First-principles data

With HSE06 hybrid DFT, we obtain for Mg3CdN2O [P4/mmm] a calculated smallest valence-to-conduction band gap at the same k-point of 0.454 eV, an arithmetic mean of the Voigt and Reuss shear moduli of 61.48 GPa, a polycrystalline Young's modulus (Hill) of 158.4 GPa, an elastic constant C11 of 269.3 GPa, an elastic constant C12 of 13.68 GPa and an elastic constant C13 of 61.31 GPa.
Calculations on Pt5Si3 [Pbam] with r²SCAN+SOC yield an average volume per atom of 15.1 Å³ per atom.
Calculations on In3Al2P5 [C2/m] (-2.4% biaxial strain in the (001) plane) with r2SCAN meta-GGA yield a density of states within about 0.2 eV of the Fermi energy of 0.353 states/eV per atom, an E_strained − E_unstrained of 12.66 meV per atom and a direction-averaged in-plane stress σip (positive for tension) of -4.592 GPa.
With LAK, we obtain for CSe2 [P42/mnm] an electron effective mass m* of 1.25 m_0.
With PET-MAD-S 1.6 (machine-learned potential), we obtain for Pb4MgS5 [R-3m] (-1.5% uniaxial strain along [11-20], other dimensions held) an E_strained − E_unstrained of 1.583 meV per atom and a uniaxial stress σ (positive in tension) of -1.382 GPa.
Calculations on Re2Nb2S7Te [Pm] (+0.5% uniaxial strain along [010]) with HISS yield a calculated smallest valence-to-conduction band gap at the same k-point of 1.656 eV and a mh* (harmonic average over directions) of 4.612 m_0.
Calculations on Na5H4F [R-3m] (+1% biaxial strain in the (0001) plane, other dimensions held) with DFT (PBEsol) yield a mh* (harmonic average over directions) of 2.135 m_0, an E_strained − E_unstrained of 0.402 meV per atom and a direction-averaged in-plane stress σip (positive for tension) of 0.685 GPa.
Calculations on Al2NaLiSe4 [Amm2] with PET-OMAD-S (machine-learned potential) yield an average volume per atom of 24.8 Å³ per atom.